Formula, System, Functional, Remark, Effective correlation energy U_eff at charge state 0 [eV]
H interstitial at SiO2/4H-SiC interfaces on the two polar faces, "2.4 Å into the 4H-SiC from interface 2, the C face, (000-1), of 4H-SiC against SiO2, bonded to 1 C + 1 Si at charge +1, bonded to 1 C at charge -1", r2SCAN, one site in one model; the same calculation in HSE06 missed its lab check, 1.85